Calculated properties

Tl4CdHgSi2Te8 [P-42m] by MVS (remark: doubtful) -> 589 nm extinction coefficient 0.384
In₂GaP₂As [Immm], at 10 GPa by DFT (r2SCAN) (remark: doubtful) -> 589 nm extinction coefficient 1.262